Computed values

At the DFT-r2SCAN level, the (010) surface of HfTiSi (Pnma) (7.3 Å film) shows a surface energy per unit area of 2.30 J/m^2. At the DFT-r2SCAN level, Cd3Ga (Cmcm) shows a volume per atom of 21.4 Å3/atom. At the DFT-PBEsol level, Sc8As3Se4 (C2/m) shows a DOS within ~0.4 eV of E_F of 0.459 states/eV per atom. At the sX-LDA level, a (0 1 0) slab of PdPtSe2Te2 (P21/c) (6.5 Å film) shows a computed E_g of 0.19 eV.